Compound & Space group & System & experiment & Method & Remark & Result \\
\hline
tetragonal Fe3Co2 & #139 & - & - & r²SCAN & - & shear elastic modulus 107 GPa; modulus of elasticity in tension 272 GPa \\
rhombohedral MoB2 & - & (10-14) face & - & r²SCAN & - & electron work function 4.76 eV \\
B2 CoAl & - & - & Young's modulus 294 GPa (B2) & r²SCAN & - & shear elastic modulus 137 GPa; modulus of elasticity in tension 327 GPa \\
tetragonal ordered Mg0.5Cd0.25Zn0.25Se & #121 & - & - & the Wannier-Mott model (on r2SCAN's masses and permittivity) & by the Wannier-Mott model & calculated exciton binding energy included in the optical gap 0.06 eV \\
hexagonal V2ZnC & #194 & - & - & r²SCAN & - & electrical resistivity due to phonon scattering at 300 K in the direction of highest conductivity, calculated with r²SCAN 56.08 μΩ-cm \\
tetragonal LuOBr & #129 & - & - & rev-vdW-DF2 & - & enthalpy of formation -2.95 eV/atom \\
orthorhombic HfZr2N & #20 & (001) face & - & r²SCAN & - & surface energy per unit area 2.25 J m⁻² \\
B20 PtAl & P213 & (100) surface & - & r²SCAN & - & surface energy per unit area 1.55 J m⁻² \\
orthorhombic Cs2Zn3S4 & #72 & - & - & r²SCAN & - & magnetic moment 0.00 μB per atom \\
Sr3Ge2O7 & I4/mmm & - & - & r²SCAN & - & aa component of the lattice thermal conductivity tensor at 300 K (BTE with r2SCAN force constants) 9.08 W m-1 K-1; lattice contribution to the thermal conductivity along b at 300 K (Boltzmann transport, r2SCAN meta-GGA) 9.08 W m-1 K-1; κ_L,c(300 K) from DFT (r2SCAN) + phonon BTE 5.18 W m-1 K-1; phonon mean free path at 50% cumulative lattice thermal conductivity at 300 K (BTE, r2SCAN) 31.6 nm; directionally averaged lattice thermal conductivity κ_l at 300 K for a monoisotopic composition (Peierls–Boltzmann equation, r2SCAN) 7.82 W m-1 K-1; relative weight of four-phonon processes in the scattering of heat-conducting phonons at 300 K (r2SCAN Boltzmann transport) 6.0 % \\
YPt2In & P63/mmc & - & - & isotropic Eliashberg theory in r2SCAN & - & isotropic Eliashberg T_c 0.4 K \\
Mg2SiSe4 & Pnma & - & - & r²SCAN & - & aa component of the lattice thermal conductivity tensor at 300 K (BTE with r2SCAN force constants) 1.96 W m-1 K-1; lattice contribution to the thermal conductivity along b at 300 K (Boltzmann transport, r2SCAN meta-GGA) 2.53 W m-1 K-1; κ_L,c(300 K) from DFT (r2SCAN) + phonon BTE 3.96 W m-1 K-1; phonon mean free path at 50% cumulative lattice thermal conductivity at 300 K (BTE, r2SCAN) 32.9 nm; directionally averaged lattice thermal conductivity κ_l at 300 K for a monoisotopic composition (Peierls–Boltzmann equation, r2SCAN) 2.89 W m-1 K-1; relative weight of four-phonon processes in the scattering of heat-conducting phonons at 300 K (r2SCAN Boltzmann transport) 5.9 % \\
hexagonal Ni3InGa2 & #191 & - & - & PBEsol & - & volume per atom 14.6 Å³ per atom \\
orthorhombic ZnAlON & #26 & element: Al & - & r2SCAN-L & - & average ²⁷Al isotropic shielding 501 ppm; site-to-site spread in ²⁷Al shielding 0 ppm \\
Sc3MgAu4 & R-3m & (10-10) surface & - & r²SCAN & - & electron work function 3.50 eV \\
hexagonal Sr3AlN3 & #176 & - & - & HSE06 & - & magnetic moment 0.00 μB per atom \\